tetragonal XeIF7(001)/tetragonal Cu2ZnGeS4(001) interface; r²SCAN+rVV10; work of separation 0.14 J/m²; shortest distance across 2.51 Å; interface dipole 1.39 eV
largely disordered Zr3La on amorphous HfO2 with 7 O/nm² between them; r²SCAN with HSE06 band edges (remark: a learned potential made the glass; doubtful); hole barrier 4.689 eV
Pmc21 ScAlN2(100) [wurtzite (11-20)] on P-4m2 InGaSb2(100) [zincblende (110)]; r²SCAN+rVV10 with HSE06 band edges; valence offset (film less substrate) -2.44 eV; conduction offset (film less substrate) 1.66 eV
tetragonal LaOF(101)/cubic Ir(111) interface; r²SCAN+rVV10 (remark: an idealized interface; this method failed its lab check); inverse interface capacitance with relaxed ions -0.5 m²/F; added equivalent oxide thickness with relaxed ions -0.2 Å
orthorhombic Al2TiO5(010)/cubic ZnSe(110) interface; r²SCAN+rVV10; work of separation 0.37 J/m²; shortest distance across 2.09 Å; interface dipole 0.33 eV
orthorhombic LaYO3(110)/orthorhombic InVO4(011) interface; r²SCAN+rVV10; work of separation 2.10 J/m²; shortest distance across 2.09 Å; interface dipole -2.31 eV
NbAl3–InP(100) interface; r²SCAN with HSE06 band edges (remark: this method failed its lab check); electron barrier 0.28 eV; hole barrier 1.06 eV
ErSb–Ga2AsP(001) interface; DFT-r2SCAN; interface energy 0.45 J/m²
TiOs–6H-SiC(000-1) interface; r²SCAN with HSE06 band edges (remark: this method failed its lab check); electron barrier 1.37 eV; hole barrier 1.54 eV
Sb substituting for Si at the ZrSi2(010)/Si(001) interface, 1.69 x 10^14 cm^-2; DFT-HSE06 (remark: the contact is strongly strained; an idealized interface; the same calculation in r2SCAN failed its lab check); energy relative to the main interface site (in place of Si, in the interior of Si) 0.82 eV; energy relative to the main interface site (in place of Si, in the third atomic layer of Si) 0.51 eV; energy relative to the main interface site (in place of Si, in the second atomic layer of ZrSi2) 0.00 eV; energy relative to the main interface site (in place of Si, in the interior of ZrSi2) -0.32 eV
trigonal Rb2PtC2(10-10)/tetragonal ZrO2(100); r²SCAN+rVV10 with HSE06 band edges; valence offset (film less substrate) 3.17 eV; conduction offset (film less substrate) -1.03 eV
tetragonal TeO2(101)/palmierite-type Ba3V2O8(0001) interface; r²SCAN+rVV10; work of separation 0.56 J/m²; shortest distance across 2.03 Å; interface dipole 1.76 eV